crystal	space group	system	functional	remark	result
tetragonal strontium titanium tantalum oxide (Sr2TiTaO6)	P4/mmm	-	PBEsol	-	formation enthalpy -3.2 eV per atom
tetragonal Ag2MnGeTe4	I-42m	-	PBEsol	not the ground state	ρ 7.219 g cm⁻³; average nearest-neighbor distance 2.803 Å; lattice constant a 7.790 Å; unit-cell parameter c 6.473 Å; average Mn-site bond length (4 nearest neighbors) 2.672 Å
hafnium titanium selenide (HfTi2Se6)	-	two-dimensional (2D) nanosheet, uniaxially strained in-plane by -1.2%, normal to a shortest lattice vector	PBEsol	-	vacuum work function 5.3 eV
orthorhombic InGaPAs	Pmm2	-1% (100) biaxial strain	PBE	-	lowest Γ-point phonon frequency excluding acoustic modes (imaginary reported as negative) 66.57 cm⁻¹
trigonal tantalum niobium carbide (TaNbC)	P3m1	-1.5% (0001) biaxial strain	PBEsol	-	lattice strain perpendicular to the (0001) planes 0.877 %
orthorhombic AlBNP	Pmm2	-	LAK	-	near-Fermi-level density of states (DOS, window half-width ≈ 0.2 eV) 0.148 states/eV per atom
monoclinic GeSi5	C2/m	-	PBE0	-	calculated minimum direct band gap 2.124 eV
NaHSeO4	P21/c	-	r2SCAN	-	minimum first-shell coordination distance d_min of O 1.008 Å; maximum distance from O to its first-shell neighbors 1.647 Å
rhombohedral BiAsSeTe2	R3m	-	PET-MAD-S 1.6+D3(BJ) (machine-learned potential)	-	mean atomic volume 30 A^3/atom
ScIn2GaO6	R3	+2% uniaxial strain along [1-100]	PBEsol	-	E_strain 2.763 meV atom⁻¹; tension-positive uniaxial stress 3.925 GPa
trigonal tungsten titanium rhenium sulfide (W2TiReS8)	P3m1	[11-20] axis strained uniaxially by +2%	PBEsol	-	magnetic moment per atom 0.0 μ_B/atom
orthorhombic BAlNSb	Pmc21	-	PBE	-	near-Fermi-level density of states (DOS, window half-width ≈ 0.2 eV) 0.129 states/eV per atom